compound & symmetry & theory & result \\
\hline
Nb2IrSe6 & C2/m & r2SCAN+rVV10 & optical reflectivity R at 450 nm 39 %; optical reflectivity R at 550 nm 37 %; optical reflectivity R at 633 nm 35 %; optical reflectivity R at 650 nm 34 % \\
FeZrBr6 & C2/c & r2SCAN+U+rVV10 & Fe 3d electron count per atom (filled states) 6.2; DOS-weighted average of E − E_VBM over occupied Fe 3d states -3.56 eV; Zr 4d electron count per atom (filled states) 2.5; Br 4p electron count per atom (filled states) 5.4; DOS-weighted average of E − E_VBM over occupied Br 4p states -2.02 eV \\
TaAlB & Cmcm & r2SCAN & principal EFG component V_zz at the Ta site -12.0 ×10²¹ V/m²; η_Q(Ta) 0.55; modulus of the tantalum nuclear quadrupole coupling e²Qq/h 919 MHz; maximum tantalum nuclear quadrupole resonance (NQR) frequency 191 MHz; principal EFG component V_zz at the Al site -0.89 ×10²¹ V/m²; η_Q(Al) 0.46 \\
Ba2BeP2 & Ibam & r2SCAN+rVV10 shifted to the HSE06 gap & long-wavelength index of refraction 2.91; optical dielectric constant 8.47; real refractive index (589 nm) 3.42; long-wavelength birefringence 0.272; refractive-index anisotropy at 589 nm 0.248; optical absorption edge at 1 μm⁻¹ (direct transitions only) 1.20 eV \\